DFT results

| compound | system | theory | remark | Bader charge of the attacked Mg [e] | Bader charge of the leaving O [e] | Bader charge of the molecule's N [e] | Bader charge of the transferred H [e] |
|---|---|---|---|---|---|---|---|
| MgSiO3 glass | reaction Mg-O + NH3 → Mg-NH2 + H-O of one molecule with one Mg-O bond, at one 1.88 Å bond picked for a low product, with the attacked Mg bonded to 4 O, and the leaving O to 1 Si and 2 Mg at angles of 118° and 119° to the bond, with the molecule beside it, before it reacts | r2SCAN+rVV10 | a learned potential made the glass; other bonds change too | 1.69 | -1.63 | -1.32 | 0.42 |